First-principles data

Crystal & Symmetry & Case & Method & Remark & sum of Hf atomic spin populations [electrons] & sum of O atomic spin populations [electrons] & sum of Si atomic spin populations [electrons] & sum of W atomic spin populations [electrons] \\
\hline
monoclinic hafnia & P21/c & (Si_{Hf}–W_{Hf}) defect complex, charge -2, spin 1, about C1 symmetry & PBEsol on HSE06 geometries & may be spin-contaminated & 0.10 & 0.36 & -0.52 & 2.05 \\